Simulation summary

[DFT (r2SCAN)] Sn2GeSi9 (P3m1, trigonal): lattice constant a = 3.967 Å, lattice constant c = 19.81 Å
[DFT (PBEsol)] ZnAu2Mn, thin film exposing the (110) face, ca. 9 Å thick: lattice constant a = 4.433 Å, lattice constant b = 6.269 Å, mean distance to the nearest neighbour = 2.690 Å, height between the outermost atoms = 6.648 Å
[DFT (r2SCAN)] ZnNi4Y2As3 (C222, orthorhombic), gold-for-nickel substitution (Au_{Ni}) (site 2 of 3), 1 in every 12 substituted: lattice constant a = 5.670 Å, lattice constant b = 5.693 Å, lattice constant c = 9.840 Å, mean distance from the doped site to its 4 nearest neighbours = 2.576 Å, change in volume per atom = 2.174 %
[DFT (r2SCAN)] Ta6Nb2CN3 (P2/m), W substituting for Nb, 1 in 4: lattice constant a = 5.364 Å, lattice constant b = 3.097 Å, lattice constant c = 9.714 Å, mean distance from the doped site to its 3 nearest neighbours = 2.157 Å, change in volume per atom = -0.767 %
[hybrid DFT (HSE06)] ZnMg2S3 (Cc, monoclinic), antimony-for-magnesium substitution (Sb_{Mg}) (site 2 of 2), 1 in every 12 substituted: lattice constant a = 6.865 Å, lattice constant b = 11.95 Å, lattice constant c = 6.892 Å, mean distance from the doped site to its 4 nearest neighbours = 2.765 Å, change in volume per atom = 1.954 %
[DFT (r2SCAN)] Fe3CrNb2 (R-3m, rhombohedral): lattice constant a = 4.853 Å, lattice constant c = 11.26 Å
[DFT (r2SCAN)] V4GeSiN2 (P-6m2, hexagonal): lattice constant a = 2.954 Å, lattice constant c = 11.97 Å
[DFT (r2SCAN)] Ru7Mo3Ti3 (R3m, rhombohedral), tungsten-for-molybdenum substitution (W_{Mo}) (next to 4 Mo and 12 Ru), 1 in every 12 substituted: lattice constant a = 5.073 Å, lattice constant c = 26.36 Å, mean distance from the doped site to its 16 nearest neighbours = 2.931 Å, change in volume per atom = 0.237 %
[DFT (PBEsol)] CuCo3 (P-6m2, hexagonal): lattice constant a = 2.459 Å, lattice constant c = 16.21 Å
[DFT (r2SCAN)] Ge7C (Imm2, orthorhombic): lattice constant a = 3.821 Å, lattice constant b = 25.05 Å, lattice constant c = 6.616 Å
[r2SCAN+rVV10] stibnite Sb2S3 (Pnma), Be substituting for Sb (5-fold site), 1 in 16: lattice constant a = 11.46 Å, lattice constant b = 3.794 Å, lattice constant c = 11.21 Å, change in volume per atom = -1.295 %
[DFT (PBEsol)] GaRuMg, thin film exposing the (100) face, with a thickness of about 10 Å, orientation given in the ordered crystal's own axes: lattice constant a = 3.204 Å, lattice constant b = 13.10 Å, mean distance to the nearest neighbour = 2.578 Å, height between the outermost atoms = 8.699 Å
[DFT (r2SCAN)] Ta2YN4 (Cmcm, orthorhombic), oxygen-for-nitrogen substitution (O_{N}) (next to 3 Ta and 2 Y), 1 in every 24 substituted: lattice constant a = 3.122 Å, lattice constant b = 10.16 Å, lattice constant c = 10.32 Å, mean distance from the doped site to its 5 nearest neighbours = 2.316 Å, change in volume per atom = 0.115 %
[DFT (r2SCAN)] Zn2HgCdTe4 (Cm, monoclinic), gallium-for-mercury substitution (Ga_{Hg}), 1 in every 4 substituted: lattice constant a = 16.52 Å, lattice constant b = 4.443 Å, lattice constant c = 7.806 Å, mean distance from the doped site to its 4 nearest neighbours = 2.773 Å, change in volume per atom = -0.238 %
[DFT (r2SCAN)] Ru2YAsP (Fmm2, orthorhombic): lattice constant a = 5.781 Å, lattice constant b = 5.786 Å, lattice constant c = 9.872 Å, density = 7.984 g/cm³, mean distance to the nearest neighbour = 2.503 Å, mean distance from Ru to its 4 nearest neighbours = 2.378 Å
[DFT (r2SCAN)] Zn4BeTe5 (R3m, rhombohedral), lithium-for-zinc substitution (Li_{Zn}) (site 3 of 4), 1 in every 16 substituted: lattice constant a = 4.249 Å, lattice constant c = 52.50 Å, mean distance from the doped site to its 4 nearest neighbours = 2.653 Å, change in volume per atom = -0.164 %
[DFT (PBEsol)] Sm2Ru2O7 (Fd-3m): lattice constant a = 10.19 Å; vs expt.: a = 10.28 Å (pyrochlore)
[DFT (r2SCAN)] Ga4In2As3Sb3 (P31m, trigonal): lattice constant a = 7.383 Å, lattice constant c = 7.026 Å, density = 5.501 g/cm³, mean distance to the nearest neighbour = 2.544 Å, shortest distance between two atoms = 2.470 Å
[DFT (r2SCAN)] Fe2Si (P-62m), Os substituting for Fe (13-fold site), 1 in 18: lattice constant a = 6.401 Å, lattice constant c = 2.962 Å, mean distance from the doped site to its 13 nearest neighbours = 2.666 Å, change in volume per atom = 1.334 %
[DFT (PBEsol)] D019 Co3Mo (P63/mmc, hexagonal), calcium-for-cobalt substitution (Ca_{Co}), 1 in every 18 substituted: lattice constant a = 5.111 Å, lattice constant c = 4.102 Å, mean distance from the doped site to its 12 nearest neighbours = 2.649 Å, change in volume per atom = 4.436 %
[DFT (r2SCAN)] Pb4S3Se (Pmmn, orthorhombic): lattice constant a = 4.259 Å, lattice constant b = 6.029 Å, lattice constant c = 17.05 Å, density = 7.616 g/cm³, mean distance to the nearest neighbour = 2.992 Å, shortest distance between two atoms = 2.984 Å
[DFT (r2SCAN)] LiZrPdIn (F-43m), Hg substituting for In, 1 in 8: lattice constant a = 6.511 Å, mean distance from the doped site to its 8 nearest neighbours = 2.821 Å, change in volume per atom = 0.036 %
[r2SCAN+rVV10] alpha-lead monoxide (P4/nmm, tetragonal), tantalum-for-lead substitution (Ta_{Pb}), 1 in every 16 substituted: lattice constant a = 3.990 Å, lattice constant c = 4.830 Å, mean distance from the doped site to its 4 nearest neighbours = 1.948 Å, change in volume per atom = -3.080 %
[DFT (PBEsol)] niobium disulphide, bismuth-for-niobium substitution (Bi_{Nb}) in a sheet, 1 in every 12 substituted: lattice constant a = 3.402 Å, height between the outermost atoms = 3.190 Å, mean distance from the doped site to its 6 nearest neighbours = 2.651 Å, change in area per atom = 4.447 %